First-principles data

formula; space group; case; method; electron affinity χ [eV]
AgCd2GaSe4 (silver cadmium gallium selenide); I-42m; (001) surface, half a plane of Cd termination above 2 Se, from the bulk band edges; r²SCAN+rVV10; 4.60
Ru2CrGe (ruthenium chromium germanide); Fm-3m; (111) surface, half a plane of Ru termination above Ge, from the bulk band edges; r2SCAN; 3.79
(110) FeCaOSe surface; Cmc21; CaSe termination above CaSe, from the bulk band edges; HSE06; 2.06
BiTa3O9 (bismuth tantalum oxide); P21/m; (10-1) surface, Bi termination above 2 O, from the bulk band edges; HSE06; 2.93
Tl3PO4; P63; (13-40) surface, ending in half a plane of Tl2O2 over 2 Tl, PO, 2 O, half a plane of Tl2O2 and 2 Tl, from the bulk band edges; HSE06; 2.05
(110) CoSr2Si2O7 surface; P-421m; Sr termination above 2 O, from the bulk band edges; HSE06; 0.23
(01-12) Bi6O8S surface; R-3; BiO termination above O, from the bulk band edges; HSE06; 2.26
Y2MgMnO6 (yttrium magnesium manganese oxide); C2/m; (110) surface, half a plane of Mg termination above O, from the bulk band edges; HSE06; 1.32
C2H6CdO6; P21/c; (001) surface, ending in HO over half a plane of H, H and CO, from the bulk band edges; HSE06; 1.53
(10-1) C8H12Li2N2O13 surface; P21/m; O termination above 2 H, from the bulk band edges; HSE06; 3.97
Ag2HfTe3 (silver hafnium telluride); C2/m; (100) surface, Ag termination above Te, from the bulk band edges; r²SCAN+rVV10; 3.99
CuInTeS; Cc; (110) surface, ending in Te over In, from the bulk band edges; HSE06; 4.17